Calculated properties

Crystal & Symmetry & Case & Method & Remark & Result \\
\hline
Zn$_{2}$SnSiP$_{4}$ & C2, no. 5 & - & HSE06 & - & density 4.002 g/cm³; mean distance to the nearest neighbour 2.322 Å; mean distance from Sn to its 4 nearest neighbours 2.498 Å; mean distance from Si to its 4 nearest neighbours 2.259 Å \\
Ag4CuS2 & R-3m & (0001) surface, 14.2 Å film & PBEsol & - & work function 4.59 eV \\
TiV$_{2}$Sb & P4$_{2}$/mmc, no. 131 & neutral vanadium antisite on the Ti site, 32-atom cell & r2SCAN+SOC & - & density of states within about 0.4 eV of the Fermi level 1.102 states/eV per atom \\
Hg$_{6}$Cd$_{2}$SeS$_{3}$Te$_{4}$ & Pm, no. 6 & - & PBEsol & - & volume 30.3 Å³/atom \\
Rb$_{4}$KH$_{5}$ & R$\bar{3}$m, no. 166 & - & HSE06 & - & calculated widest gap near the Fermi level 3.977 eV; calculated gap between filled and empty levels 3.977 eV \\
NbRhNi$_{2}$ & Pmmn, no. 59 & (0 0 1) surface plane, 9.2 Å film & SOGGA & doubtful: it includes the strain energy of another functional's geometry & surface energy 2.99 J/m2 \\
CaNi$_{2}$ & P6$_{3}$/mmc, no. 194 & (10$\bar{1}$0) surface plane, 8.6 Å film & PBEsol & - & work function 2.86 eV \\
Rh2WO6 & P42/mnm & (001) surface, 18.0 Å film & r2SCAN & - & ionization energy 4.30 eV \\